{"formula": "Au2(SeO3)2(SeO4)", "sg": "Cmc21", "case": "scheme: MBD-FI, parts: layers", "xc": "HSE06 without dispersion (on r2SCAN+rVV10's structures)", "exfoliation energy per unit area from dispersion-uncorrected HSE06 [meV/Å²]": 9.5}